First-principles data

reaction 19 Mo(s) + MoH2Cp2(g) → 10 Mo2C(s) + 6 H2(g) by optB88-vdW//rev-vdW-DF2 (remark: this method missed its lab check, putting depositions too far uphill) → ΔE_rxn (electronic) -6.64 eV, reaction free energy at 200 °C with each gas at 1 bar -10.70 eV, reaction free energy at 300 °C with each gas at 1 bar -11.27 eV, reaction free energy at 400 °C with each gas at 1 bar -11.86 eV
the reaction W(CH3)6(g) + Si2H6(g) → WSi2(s) + 3 H2(g) + 6 CH3(g) by rev-vdW-DF2 (remark: this method missed its lab check, putting depositions too far uphill) → ΔE_rxn (electronic) 6.06 eV, reaction free energy at 200 °C with each gas at 1 bar 0.79 eV, reaction free energy at 300 °C with each gas at 1 bar -0.16 eV, reaction free energy at 400 °C with each gas at 1 bar -1.11 eV